Meep, on r2SCAN gives the scandium germanide Sc$_{5}$Ge$_{3}$ [P6$_{3}$/mcm] an extinction ratio of the wire-grid polariser at a wavelength of 365 nm of 21.4 dB and a TM transmittance of the wire-grid polarizer at 365 nm of 65 %. Meep, on r2SCAN predicts that the Nd-Mn-Ga compound Nd$_{2}$MnGa$_{6}$ [Fm$\bar{3}$m] has an extinction ratio of the wire-grid polariser at a wavelength of 365 nm of 33.6 dB and a TM transmittance of the wire-grid polarizer at 365 nm of 67 %. Meep, on r2SCAN predicts that the Y-Ag-In compound Y$_{4}$Ag$_{3}$In [R$\bar{3}$m] has an extinction ratio of the wire-grid polariser at a wavelength of 365 nm of 22.7 dB and a TM transmittance of the wire-grid polarizer at 365 nm of 65 %. Meep, on r2SCAN+rVV10 gives the Ba-Sn compound Ba$_{3}$Sn$_{2}$ [P4$_{3}$2$_{1}$2] (gap: own, wavelength: 365, period: 100, width: 30, height: 150) an extinction ratio of the wire-grid polariser at a wavelength of 365 nm of 24.9 dB and a TM transmittance of the wire-grid polarizer at 365 nm of 65 %. Meep, on r2SCAN predicts that TaSiAs [P4/nmm] (gap: HSE06, wavelength: 365, period: 100, width: 30, height: 200) has an extinction ratio of the wire-grid polariser at a wavelength of 365 nm of 61.5 dB and a TM transmittance of the wire-grid polarizer at 365 nm of 52 %. Meep, on r2SCAN predicts that the barium palladium platinum antimonide BaPdPtSb$_{2}$ [I4/mmm] has an extinction ratio of the wire-grid polariser at a wavelength of 365 nm of 20.2 dB and a TM transmittance of the wire-grid polarizer at 365 nm of 65 %. Meep, on r2SCAN predicts that the yttrium tantalum carbide YTaC$_{2}$ [R$\bar{3}$m] has an extinction ratio of the wire-grid polariser at a wavelength of 365 nm of 18.1 dB and a TM transmittance of the wire-grid polarizer at 365 nm of 66 %. Meep, on r2SCAN+rVV10 gives the lanthanum mercury telluride LaHg$_{2}$Te [Cmcm] an extinction ratio of the wire-grid polariser at a wavelength of 365 nm of 29.2 dB and a TM transmittance of the wire-grid polarizer at 365 nm of 65 %. an index that was given by hand predicts that the Mg-W-Ir compound MgWIr$_{2}$ [P4/mmm] (gap: HSE06, wavelength: 365, period: 100, width: 30, height: 150) (remark: with an index that was given by hand) has an extinction ratio of the wire-grid polariser at a wavelength of 365 nm of 29.1 dB, a TM transmittance of the wire-grid polarizer at 365 nm of 66 %, a n$_{film}$(365 nm) of 2.43 and a k$_{film}$(365 nm) of 2.67. Meep, on r2SCAN gives the Zr-Tc-Ga compound Zr$_{3}$Tc$_{2}$Ga [P$\bar{3}$m1] an extinction ratio of the wire-grid polariser at a wavelength of 365 nm of 41.6 dB and a TM transmittance of the wire-grid polarizer at 365 nm of 64 %. Meep, on r2SCAN gives CoPt3 [Pm-3m] an extinction ratio of the wire-grid polariser at a wavelength of 365 nm of 27.5 dB and a TM transmittance of the wire-grid polarizer at 365 nm of 71 %. Meep, on r2SCAN predicts that Zr3BiN [Cmcm] has an extinction ratio of the wire-grid polariser at a wavelength of 365 nm of 29.2 dB and a TM transmittance of the wire-grid polarizer at 365 nm of 65 %.